| crystal | space group | case | theory | remark | maximum local spin moment [μ_B] |
|---|---|---|---|---|---|
| VGaO3 | Cmcm, #63 | (110) face, slab thickness = 9.0 Å | r²SCAN | not the ground state | 1.473 |
| Mg3MnN3 | P-3, #147 | - | mTASK | - | 2.210 |
| Fr2MgH4 | I4/mmm, #139 | H_i^0 defect, 35-atom host supercell | LDA | doubtful: differences from other cells or methods may come from unequal k-meshes, smearings or other settings | 0.231 |
| Li2NiO3 | C2/m, #12 | (010) face, slab thickness = 4.2 Å | PBEsol | - | 0.959 |